DFT results

rhombohedral BiAlO3, substitutional titanium on the bismuth site (Ti_Bi), 1-in-8 replacement | r²SCAN | total magnetic moment per cell 1 Bohr magnetons | largest atomic spin magnetic moment 0.765 Bohr magnetons
cubic B3 Cs1 H3 (Fm-3m), neutral hydrogen-site vacancy (V_H), supercell of 28 atoms | r2SCAN+SOC | total magnetic moment per cell 1 Bohr magnetons | largest atomic spin magnetic moment 0.377 Bohr magnetons | maximum absolute local orbital moment 0.000 Bohr magnetons
inverse spinel Mg2TiO4 (Imma), neutral magnesium-site vacancy (V_Mg) (4-fold site), supercell of 28 atoms | r²SCAN | total magnetic moment per cell 2 Bohr magnetons | largest atomic spin magnetic moment 0.472 Bohr magnetons
rhombohedral Ca4 Ir1 O6 (R-3c), substitutional molybdenum on the iridium site (Mo_Ir), 1-in-4 replacement | GGA-PBEsol | total magnetic moment per cell 1 Bohr magnetons | largest atomic spin magnetic moment 0.266 Bohr magnetons
cubic Hf1 O8 Sr6 (Fm-3m), substitutional bromine on the oxygen site (Br_O) (6-fold site), doped with 12.5% bromine | SCAN+rVV10 | total magnetic moment per cell 1 Bohr magnetons | largest atomic spin magnetic moment 0.025 Bohr magnetons
wolframite-type NiMoO4 (P2/c), substitutional tellurium on the molybdenum site (Te_Mo), 1-in-4 replacement | r²SCAN (remark: not the ground state) | total magnetic moment per cell 8 Bohr magnetons | largest atomic spin magnetic moment 1.665 Bohr magnetons
cubic Cr4 Mg1 Mn1 Se8 (F-43m), neutral magnesium self-interstitial (Mg_i), supercell of 28 atoms | DSH | total magnetic moment per cell 36 Bohr magnetons | largest atomic spin magnetic moment 4.587 Bohr magnetons
V4O3F5 (Imm2), Ti substituting for V (next to 3 F and 3 O), 1 in 12 | SOGGA | total magnetic moment per cell 26 Bohr magnetons | largest atomic spin magnetic moment 2.337 Bohr magnetons